When the recoil ejection of N from the surface of freestanding 1L h-BN (outermost N atom with 3 N-B bonds to the surface, recoil along the outward surface normal, 4.06 nm² cell, 0 K) is calculated with r2SCAN molecular dynamics, the threshold recoil energy Eth is 20.2 eV and the minimum recoil energy for ejection over the removal energy at frozen geometry is 1.53.
When the recoil ejection of HfBr from the surface of monoclinic HfO2 (-111) slab, initially bare and then modified by exchanging O for 2 Br (3.1 per nm²) (outward-normal kick to the whole HfBr group incl. shared ligands, 4 Hf-O, 1 Hf-Br and 1 Br-Hf bonds to the surface, Hf 2.50 Å below the highest atom, 1.31 nm² cell, 0 K) is calculated with r2SCAN molecular dynamics (remark: not checked against measurements; may be off, as the trajectory didn't conserve energy well; it probably has to squeeze past another atom; the threshold for a recoil of one of its atoms alone could be quite different), the ejection threshold energy, Hf leaving as HfBrO2 is 26.4 eV.
When the recoil ejection of N from the surface of bare tetragonal W2N(001), of the β-Mo2N type (kick along the outward normal to the N atom, which has 5 N-W bonds to the surface and is outermost, 1.46 nm² cell at 0 K) is calculated with r2SCAN molecular dynamics (remark: not checked against measurements), the threshold recoil energy Eth is 8.30 eV and the minimum recoil energy for ejection over the removal energy at frozen geometry is 1.02.